First-principles data

## alpha-quartz silica, S on the O site, charge +2, atom: O with 1 S at 1.78 Å and 2 Si at 1.80 to 1.86 Å, 1.8 Å from the defect
r2SCAN ΔSCF results
remark: such values missed their lab check; metastable, as the same atoms form a lower defect; less sure, as charge may have moved towards the hole
core-level O 1s binding-energy shift (relative to the perfect crystal): 3.99 eV
final-state (screening) part of the O 1s shift (relative to the perfect crystal): -1.28 eV

## tetragonal (P42/nmc) ZrO2 with Al on 12.5% of the cation sites and compensating vacancies on 3.12% of the O sites, with the dopants filling adjacent cation planes in turn, normal to the polar phase's a axis, variable-cell relaxation to zero stress, Zr<sub>28</sub>Al<sub>4</sub>O<sub>62</sub> supercell
hybrid DFT (HSE06) results
remark: not checked against measurements; the tetragonal cell is distorted, and is tetragonal only on average
computed band gap (counting any defect levels): 5.55 eV

## bare non-crystalline InGaZnO<sub>4</sub>, N atom (in C6H18N3Ti; bonded to 2 C and Ti) of reacted Ti(NMe2)4 (split into C6H18N3Ti (on O and Zn) and C2H6N (on Ga)), adsorbed at a surface density of 0.86 × 10¹⁴ per cm²
r2SCAN on r2SCAN+rVV10 geometries results
remark: one small patch, and a learned potential made the glass; other products may be lower
Bader charge of N (ground state): -1.24 e
Bader charge of N (with the core hole, counting its charge): -1.19 e
adsorbate's gain of Bader electrons with the core hole (which overstates the charge transfer): 0.25

## Ni(111): O<sub>2</sub>* → 2 O*
r2SCAN+rVV10//rev-vdW-DF2 results
remark: the same calculation in rev-vdW-DF2 missed its lab check; it probably has a faster way to split
activation barrier from the adsorbed reactant: 0.01 eV
energy of the transition state relative to the gas-phase reactant: -1.82 eV

## (2×2)-O_fcc/Ir(111) at θ_O = 0.25, F atom (bonded to C; one of 5 alike) of intact adsorbed hexafluorobutadiene, adsorbed at a surface density of 0.98 × 10¹⁴ per cm²
PBEsol ΔSCF on r2SCAN+rVV10 geometries results
remark: not checked against measurements; at best metastable, as a reacted form is lower; a bond of the surface opens
core-level F 1s binding-energy shift (relative to F bonded to C in gaseous C4F6, 1.31 Å from its heavy neighbour, after adding the adsorbate-free surface's work function): -2.97 eV

## gas-phase silylation reaction ZrF<sub>4</sub> + SiH<sub>4</sub> → Zr(SiH<sub>3</sub>)F<sub>3</sub> + HF
r2SCAN-D4//ωB97X-D3(BJ) results
remark: not checked against measurements; the saddle lies below the separated products
activation enthalpy at 298 K (from separated reactants, singlet path): 186.7 kJ/mol

## loss of one N atom from adsorbed CH<sub>2</sub>N to the surface, forming CH<sub>2</sub>* and N*, on Si-terminated CoSi<sub>2</sub>(111)
harmonic transition-state theory on r2SCAN+rVV10//rev-vdW-DF2 results
remark: the same calculation in rev-vdW-DF2 missed its lab check on barriers; the surface itself rearranges
log10 of the backward rate constant in s⁻¹ (300 °C, per site at unit coverages): 1.4

## hexagonal cadmium selenide, B at an interstitial site
DD-RSH-CAM results
distance from the B atom to its nearest neighbour, Se (charge +3): 1.97 Å
distance from the B atom to its nearest neighbour, Se (charge +1): 2.09 Å
distance from the B atom to its nearest neighbour, Se (charge 0): 1.87 Å

## a-HfO<sub>2</sub>/a-InGaZn<sub>4</sub>O<sub>7</sub> stack, O atom (bonded to 1 Ga at 1.83 Å, 2 Zn at 2.02 to 2.17 Å and 1 In at 2.24 Å; 6.6 Å into the amorphous InGaZn4O7 from the interface) in a stack
r2SCAN ΔSCF on HSE06 geometries results
remark: atoms' shifts narrowly missed their lab check; one small model of the interface
core-level O 1s binding-energy shift (relative to the mean line inside the amorphous InGaZn4O7): 0.19 eV

## a-HfSiO<sub>4</sub>, one Ar atom, at one cell's limiting aperture, a ring window of 2 Hf, 6 Si and 8 O atoms, centered 1.48 Å from the closest atom of the undeformed glass, nearest contact Ar–O 2.48 Å
rev-vdW-DF2 on r2SCAN+rVV10 geometries results
remark: not checked against measurements; a learned potential made the glass; bonds of the glass change
barrier to permeation (highest point of the easiest path through the glass, relative to the free gas): 1.40 eV
barrier to diffusion (highest point of the easiest path through the glass, relative to the lowest site): 1.67 eV

## amorphous phase of In-Ga-Zn-O with 3:2:1 cation stoichiometry, Ga atom (bonded to 4 O; 3.25 Å from the defect) at interstitial H (charge -1; as H on metal; nearest metals In at 1.7 Å, Zn at 2.8 Å, In at 3.1 Å, Ga at 3.2 Å and Ga at 3.2 Å)
DFT (r2SCAN) results
remark: such values missed their lab check; a learned potential made the glass; usually not the lowest form at this charge
quadrupole coupling C_Q of ⁷¹Ga: -9.9 MHz
field-gradient asymmetry η: 0.83

## splitting of Al(C<sub>2</sub>H<sub>5</sub>)<sub>3</sub>Cl* into Al(C<sub>2</sub>H<sub>5</sub>)<sub>2</sub>Cl* and C<sub>2</sub>H<sub>5</sub>* on Al-terminated γ-TiAl(110)
rev-vdW-DF2 results
remark: this method puts whole depositions too far uphill
reaction energy (each species adsorbed separately): -0.45 eV

## Mg-doped wurtzite ZnO with Mg on 16.7% of cation sites, (0001) growth plane, -3% biaxial strain, disorder represented by a single quasi-random Zn<sub>40</sub>Mg<sub>8</sub>O<sub>48</sub> supercell
r2SCAN+rVV10 results
remark: this method missed its lab check
optical permittivity perpendicular to c: 3.94
optical permittivity along c: 4.13

## gas-phase reaction ZrCl4(NH3) → ZrCl4 + NH3
a collision-limit estimate on CCSD(T)//PBE0-D3(BJ) results
remark: not checked against measurements
log10 of an upper bound on the high-pressure rate constant in s⁻¹ (200 °C): 6.7
log10 of an upper bound on the high-pressure rate constant in s⁻¹ (300 °C): 8.5
log10 of an upper bound on the high-pressure rate constant in s⁻¹ (400 °C): 9.7

## aqueous conversion of [Zn(C2H3N3)(H2O)5]²⁺ (octahedral, singlet, ligand bound by 1 ring N, protonated at ring N) to [Zn(C2H3N3)(H2O)4]²⁺ (trigonal bipyramidal, singlet, ligand bound by 1 ring N, protonated at ring N), balanced by liquid water; ligand, in any protonation state: 1,2,4-triazole
LC-ωPBE-D3(BJ)/SMD//B3LYP-D4 with no outer waters results
remark: not checked against measurements
standard Gibbs energy change at 25 °C: 7.4 kJ/mol

## free-standing (100) slab of tetragonal (P42/nmc) Hf<sub>0.5</sub>Zr<sub>0.5</sub>O<sub>2</sub> with 5 cation layers, hkl relative to a 3.6 Å × 3.6 Å × 5.2 Å cell, alternating Hf and Zr cation planes, unpassivated
r2SCAN+rVV10 results
remark: not checked against measurements
mean bond length of O bound to 3 cations (at the surface): 2.16 Å
mean Bader charge of O bound to 3 cations (at the surface): -1.32 e